3C-silicon carbide [#216], substitutional vanadium on the Si site, 3C polytype, charge 0, spin 1/2, about D2d symmetry, nucleus: Si with 4 C at 1.88 to 1.89 Å, 3.09 Å from the atom with the most spin, mean of 4 alike
functional: DD-PBE0 on HSE06 geometries
remark: the isotropic part lacks core polarization
isotropic hyperfine interaction with the ²⁹Si nucleus: -0.32 MHz
axial component b of the ²⁹Si hyperfine tensor (A∥ = a + 2b): -0.38 MHz

c-silicon, (In_Si + Co_i) complex, charge 0, spin 1, about C3v symmetry, nucleus: Si with 4 Si at 2.34 to 2.37 Å, 4.53 Å from the atom with the most spin, mean of 6 alike
functional: r2SCAN on HSE06 geometries
remark: the isotropic part lacks core polarization
isotropic hyperfine interaction with the ²⁹Si nucleus: -5.34 MHz
axial component b of the ²⁹Si hyperfine tensor (A∥ = a + 2b): -0.66 MHz